{"formula": "V3Fe2SiC3", "sg": "P4/mmm, No. 123", "xc": "r²SCAN", "density [g cm⁻³]": 6.20, "cohesion energy [eV/atom]": 6.05, "electronic density of states at the Fermi level N(E_F) [per eV per atom]": 0.48}
{"formula": "KMn2O4", "sg": "C2/c, No. 15", "xc": "r²SCAN+U", "net spin moment [μB/atom]": 0.00}
{"formula": "Li3EuAg2", "sg": "P6/mmm, No. 191", "xc": "GGA-PBE", "volume [A^3/atom]": 21.2}
{"formula": "ZrMo2GaC2", "sg": "P63/mmc", "case": "no spin", "xc": "r²SCAN", "formation energy per atom [eV/atom]": -0.44}
{"formula": "Ag2S4O13", "sg": "C2, No. 5", "xc": "r²SCAN+rVV10", "formation energy with respect to competing phases [meV atom⁻¹]": 32}
{"formula": "KTh2Se6", "sg": "Immm, No. 71", "xc": "HSE", "volume [A^3/atom]": 28.9}
{"formula": "Li2BeH4", "sg": "I41/a", "xc": "DD-RSH-CAM", "calculated VBM–CBM gap [eV]": 6.93}
{"formula": "CsTlPb", "sg": "P1, No. 1", "case": "nonmagnetic calculation", "xc": "r²SCAN", "volume [A^3/atom]": 44.9}
{"formula": "LiYbAs", "sg": "Pnma, No. 62", "xc": "r²SCAN", "net spin moment [μB/atom]": 0.00}
{"formula": "LiHfSn", "sg": "P63/mmc, No. 194", "xc": "r²SCAN", "bulk modulus B_0 [GPa]": 88}
{"formula": "Fr9Mn2O2F9", "sg": "I4/mmm", "xc": "r²SCAN+U", "net spin moment [μB/atom]": 0.00}
{"formula": "AgTaCl7", "sg": "P-1, No. 2", "xc": "r²SCAN+rVV10", "volume [A^3/atom]": 25.4}
{"formula": "Sr2PtH6", "sg": "Cmce, No. 64", "xc": "GGA-PBEsol", "formation energy per atom [eV/atom]": -0.64}
{"formula": "CuGaBr4", "sg": "P-42c", "xc": "GGA-PBE", "volume [A^3/atom]": 32.1}
{"formula": "Fe3VO6", "sg": "R3, No. 146", "xc": "r²SCAN+U", "formation energy per atom [eV/atom]": -1.90}
{"formula": "RbNa2BO3", "sg": "Pmmn", "xc": "HSE", "calculated lowest direct bandgap [eV]": 4.62}